crystal & symmetry & functional & ΔHf [eV/atom] \\
\hline
PaPt3 & Pm-3m & DFT (r2SCAN) & -0.92 \\
Ba2CeCu4O8 & Cmmm & DFT (r2SCAN) & -1.94 \\
Ca2Hg3CdO6 & C2/m & DFT (r2SCAN) & -1.56 \\
K2CdTe2 & Ibam & r²SCAN+rVV10 & -1.02 \\
Hf8PdZn2Tl2 & I4/mmm & DFT (r2SCAN) & -0.18 \\
Hf18Te17 & P4mm & r²SCAN+D3 & -0.75 \\
Y2NiSi3 & Pmmn & DFT (r2SCAN) & -0.87 \\
Ta20N19 & R-3m & DFT (r2SCAN) & -1.29 \\